First-principles data

We ran r²SCAN on the O_N defect (next to 3 In and 1 Sc) in Sc₂In₃AlN₆ (P31m) (O doping level: 16.7%) and found that its lattice parameter a is 5.994 Å, its c-axis lattice parameter is 5.569 Å, its average distance from the impurity site to the 4 nearest atoms is 2.183 Å and its volumetric strain based on volume per atom is 1.214 %. We ran r²SCAN on the S_N defect in MnCN₂ (manganese(II) carbodiimide) (R-3m) (1 of 16 replaced) and found that its lattice parameter a is 3.344 Å, its c-axis lattice parameter is 14.49 Å, its average nearest-neighbor distance at the doped site is 1.587 Å and its volumetric strain based on volume per atom is 2.650 %. We ran HSE on the S_O defect (4-fold site) in Ba₂LaTaO₆ (C2/m) (S doping level: 16.7%) and found that its lattice parameter a is 10.79 Å, its b-axis length is 6.677 Å, its c-axis lattice parameter is 6.290 Å, its average nearest-neighbor distance at the doped site is 2.654 Å and its volumetric strain based on volume per atom is 11.07 %. We ran r²SCAN on the Ti_Zr defect in ZrTaC₂ (R-3m) (1 of 8 replaced) and found that its lattice parameter a is 3.222 Å, its c-axis lattice parameter is 31.64 Å, its average distance from the impurity site to the 6 nearest atoms is 2.267 Å and its volumetric strain based on volume per atom is -1.304 %. We ran r²SCAN on Zr₆Ti₁₀PN₁₅ (C222) and found that its lattice parameter a is 6.273 Å, its b-axis length is 17.78 Å and its c-axis lattice parameter is 6.273 Å. We ran r²SCAN on CaCu₆Al₆ (C2/m) and found that its lattice parameter a is 10.04 Å, its b-axis length is 8.570 Å and its c-axis lattice parameter is 4.997 Å. When the S_N defect (next to 3 V and 3 Zr) in Zr₂Ti₂VN₅ (R3m) (1 of 20 replaced) is calculated with GGA-PBEsol, the lattice parameter a is 3.085 Å, the c-axis lattice parameter is 37.80 Å, the average distance from the impurity site to the 6 nearest atoms is 2.403 Å and the volumetric strain based on volume per atom is 2.692 %. We ran r²SCAN on Hf2NbVN4 (Cm) and found that its lattice parameter a is 10.29 Å, its b-axis length is 3.122 Å and its c-axis lattice parameter is 5.527 Å. When SrMg₂Bi₂ (C2/m) is calculated with r²SCAN, the lattice parameter a is 7.085 Å, the b-axis length is 6.162 Å, the c-axis lattice parameter is 7.595 Å, the density is 5.742 g/cm^3, the average nearest-neighbor distance ⟨d_NN⟩ is 3.025 Å and the angle between the a and c axes of the conventional cell is 104.8 degrees. When a thin (110)-oriented layer of ScPt₂In (thickness ≈ 9 Å) is calculated with GGA-PBEsol, the lattice parameter a is 4.600 Å, the b-axis length is 6.506 Å, the average nearest-neighbor distance ⟨d_NN⟩ is 2.722 Å and the thickness between the outermost atoms is 7.386 Å. We ran HSE on the Cu_In defect in rh-diindium trioxide (Cu doping level: 6.25%) and found that its lattice parameter a is 5.462 Å, its c-axis lattice parameter is 14.49 Å, its average distance from the impurity site to the 6 nearest atoms is 2.053 Å and its volumetric strain based on volume per atom is -1.606 %. We ran r²SCAN on the Mg_Ca defect in Ca₂IrPd₃Sn₄ (P-4m2) (1 of 8 replaced) and found that its lattice parameter a is 4.348 Å, its c-axis lattice parameter is 11.47 Å, its average distance from the impurity site to the 16 nearest atoms is 3.447 Å and its volumetric strain based on volume per atom is -0.833 %.